DFT results

1. Al substituting for Ti at the (131) twin boundary in C54 TiSi2, 2.74 solute atoms per nm², with a the shortest axis and c the longest: r2SCAN minimum Al-Si distance 2.53 Å, minimum Al-Ti distance 2.97 Å, Bader charge q_B of the Al impurity 1.77 e, additional expansion perpendicular to the boundary plane vs. the clean boundary 0.07 Å